Simulation summary

Q: What does r²SCAN give for Fe7Pd3 [P-1]?
A: The largest atomic moment is 3.13 μB, the magnetisation is 1.89 T, the size of the spin polarisation at Fermi level is 64 % and the lead of parallel spins over the best other order is 26 meV per magnetic atom.

Q: What does r²SCAN give for KBa3BiTe2 [Cc]?
A: The density is 5.20 g/cm³, the energy above competing phases is 33 meV/atom and the cohesive energy is 3.55 eV/atom.